Computed values

1. cyclo[CH₂CH₂CHCHCH]* → CpH* + H* on Mo(111): RPBE//rev-vdW-DF2 (remark: not checked against measurements) surface reaction energy ΔE, each adsorbate in its own cell -0.27 eV